zinc-blende indium monophosphide, Os on the In site (Os_{In}), charge +1, atom: P with 1 Os at 2.27 Å and 3 In at 2.64 Å, 2.3 Å from the defect by r2SCAN → ground-state Bader charge of P -0.55 e, Bader charge difference Δq of P (defective minus pristine crystal) 0.27 e